| Compound | Symmetry | Case | Functional | Phosphorus heat of solution [eV] | Phosphorus solution energy E_sol at saturation [eV] | ΔV_rel(P) [Å3] |
|---|---|---|---|---|---|---|
| Ta3AlC | Cmcm | P at infinite dilution | r²SCAN | -1.53 | 0.44 | -4.5 |
| Ti3B4 | Immm | P at infinite dilution | PBEsol | -1.97 | 1.26 | 5.5 |